First-principles data

SrAgAsS4 (I-4) by r2SCAN meta-GGA -> electron effective mass 3.69 m0
WMn4 (I4/m) by BEEF-vdW -> electronic density of states near the Fermi level (within about 0.2 eV) 1.181 states/eV per atom, spin polarization around the Fermi energy 46.23 %, largest local magnetic moment (spin contribution) 1.312 Bohr magnetons
Al₄NPAs₂ (P-4m2) by GFN1-xTB (tight binding) -> polycrystalline shear modulus in the Voigt-Reuss-Hill approximation 28.77 GPa, E_VRH 75.77 GPa, C11 131.7 GPa, C12 38.05 GPa, C13 51.93 GPa, C33 82.92 GPa
GeO2 (C2/m), +0.5% uniaxial strain along [001] by r2SCAN meta-GGA -> strain energy 0.035 meV/atom, tension-positive uniaxial stress 0.112 GPa
RhInCu₂ (Pmm2) by PET-OMAD-S (machine-learned potential) -> lowest optical phonon frequency at Γ (imaginary shown as negative) 79.40 1/cm
TaPt₂Pd (Pmmn), (001) biaxial strain, ε = -1.6% by vdW-DF-C09 -> electronic density of states near the Fermi level (within about 0.2 eV) 0.406 states/eV per atom
Zr₃PtNiAgAl₃ (P-6) by MACE-MPA-0 (machine-learned potential) -> incompressibility 127 GPa
TiNb₂AlC₂ (P6₃/mmc) by GGA-PBEsol -> C33 339.2 GPa, C44 156.2 GPa, VRH Poisson's ratio 0.228, longitudinal sound speed in the polycrystalline material 7.879 km/s, shear sound speed (polycrystalline) 4.677 km/s, Debye temperature derived from elastic moduli 658.8 K